Task: estimate the GW (G₀W₀@PBEsol) result for lithium tantalate (space group P4/mbm, #127).
Answer: calculated direct band gap 4.057 eV
Measurements on LiTaO3 (R3c) find a smallest direct gap of 4.9 eV (298 K).